DFT results

With vdW-DF3-opt2, we obtain for NbSiTe (space group P4/nmm, #129) a formation energy per atom of -0.49 eV per atom.

With r²SCAN, we obtain for Ba6PbBi2 (space group I4/mmm) a formation energy per atom of -0.84 eV per atom.

Calculations on Li12SnSb3 (space group Pm-3m) with r²SCAN yield a formation energy per atom of -0.63 eV per atom.

With r2SCAN+D4, we obtain for Ti3Ta2S7 (space group P3m1, #156) a formation energy per atom of -1.44 eV per atom.

With GGA-PBEsol, we obtain for Ba2PbHfO6 (space group R-3) a formation energy per atom of -2.60 eV per atom.

With r2SCAN+rVV10, we obtain for Li2CeBr6 (space group P-31m, #162) a formation energy per atom of -1.75 eV per atom.

Calculations on Y2Pb5Sn (space group P4/mmm, #123) with r²SCAN yield a formation energy per atom of -0.37 eV per atom.

With r²SCAN, we obtain for TiMoB4 (space group P6/mmm, #191) a formation energy per atom of -0.72 eV per atom.